DFT results

- gas-phase ligand exchange SiHCl3 + Al(N(CH3)2)3 → SiHCl2N(CH3)2 + Al(N(CH3)2)2Cl: ωB97M-V//ωB97X-D3(BJ) (remark: not checked against measurements) reaction enthalpy at 298 K -66.7 kJ/mol, Gibbs energy of reaction at 100 °C and 1 bar -78.0 kJ/mol, Gibbs energy of reaction at 200 °C and 1 bar -80.7 kJ/mol, Gibbs energy of reaction at 300 °C and 1 bar -83.3 kJ/mol, Gibbs energy of reaction at 400 °C and 1 bar -85.8 kJ/mol
- gaseous Mo(CO)5(PMe3), name: pentacarbonyl(trimethylphosphine)molybdenum: r2SCAN-D4//ωB97X-D3(BJ) (remark: not checked against measurements; more diffuse functions might bind the anion more; the ion is at best metastable; a dipole-bound anion wouldn't show in this basis) adiabatic electron affinity 0.45 eV
- elementary step H₂O* + * → OH* + H* on tetragonal WSi₂(112) with Si termination: r2SCAN+rVV10//rev-vdW-DF2 (remark: the same calculation in rev-vdW-DF2 missed its lab check) activation barrier from the adsorbed reactant 0.43 eV, energy of the transition state relative to the gas-phase reactant -0.16 eV
- decomposition of surface-bound CH₂CHCHCH₂ to surface-bound CH₂CHCCH₂ and hydrogen adatom on Rh(111): optB88-vdW//rev-vdW-DF2 (remark: the same calculation in rev-vdW-DF2 missed its lab check) activation barrier from the adsorbed reactant 0.53 eV, energy of the transition state relative to the gas-phase reactant -1.70 eV
- β-Ga2O3 (C2/m) with Ce on 4.17% of the Ga sites (1.6×10²¹ cm⁻³), periodic array of neutral dopants, site beside 6 O, at the undoped r2SCAN lattice, site symmetry m, no spin-orbit coupling: LAK on r2SCAN geometries (remark: not checked against measurements; dopant states pin the Fermi level, so the carrier count is an estimate) mean energy of the second-lowest majority-spin Ce f level in the conduction band (above the valence band edge) 5.59 eV, bottom of the second-lowest majority-spin Ce f level in the conduction band (above the valence band edge) 5.16 eV, top of the second-lowest majority-spin Ce f level in the conduction band (above the valence band edge) 5.95 eV, filling of the second-lowest majority-spin Ce f level in the conduction band 0.0 %, share on Ce of the second-lowest majority-spin Ce f level in the conduction band 89 %
- surface reaction CCHCHC(C)CC_ads → CCHCHC(C)C_ads + C_ads over Ir(211): harmonic transition-state theory on optB88-vdW//rev-vdW-DF2 (remark: the same calculation in rev-vdW-DF2 missed its lab check on barriers) log10 of the forward rate constant in s⁻¹ (200 °C) -6.9, log10 of the forward rate constant in s⁻¹ (300 °C) -3.4, log10 of the forward rate constant in s⁻¹ (400 °C) -1.0, log10 of the backward rate constant in s⁻¹ (300 °C, per site at unit coverages) -4.8
- bare wurtzite ZnO(10-10), ligand transfer O* + SF4 → O-SF3* + F*, which hands F to a top Zn atom (originally bonded to 3 O), 1.34 nm² cell: r2SCAN+rVV10 Bader charge of the reacting Zn atom at the transition state 1.29 e, Bader charge of the reacting O atom at the transition state -1.18 e, Bader charge of the reacting S atom at the transition state 2.43 e, Bader charge of the reacting F atom at the transition state -0.72 e
- bilayer of α-In2Se3-type Ga2S3 (fourfold side down) on α-In2Se3-type Ga2S3 (fourfold side up) in AcBbA BaAcB stacking, stacking listed bottom to top, anions in uppercase: HSE06 on r2SCAN+rVV10 geometries (remark: not checked against measurements) calculated band gap 2.7 eV